## tetragonal CuGaO4Rh [P4_122]
r2SCAN results
local magnetic moment on Cu: 0.55 Bohr magnetons
local magnetic moment on Rh: 0.16 Bohr magnetons

## KRhIO6 [P312]
r2SCAN results
net magnetization: 0.11 μB per atom

## cubic F6GeZr [Fm-3m]
r2SCAN results
energy above hull (E_hull): 119 meV/atom
cohesive energy Ec: 5.08 eV atom⁻¹
mass density: 3.00 g/cm^3

## monoclinic Bi2SbTe6Tl3 [C2/m]
r2SCAN+rVV10 shifted to the HSE06 gap results
principal refractive index at 589 nm (axis inclined 37° to c): 7.18
refractive index nb at 589 nm: 7.14
n(589 nm) at 19° from the a axis: 7.33

## Y5PS5 [C2/m]
r2SCAN results
Fermi-level density of states: 0.27 per eV per atom

## HfFe4P2 [P42/mnm]
r2SCAN results
mass density: 8.70 g/cm^3

## cubic Co6PbY12 [Im-3]
r2SCAN results
net magnetization: 0.03 μB per atom

## monoclinic BaBr6Mn [C2/c]
r2SCAN+U+rVV10 results
valence-band effective DOS at 300 K: 1.4e+20 cm^-3
splitting between the top valence band and the next same-spin band: 0.00 eV
separation of the valence-band edges of the two spin channels: 0.15 eV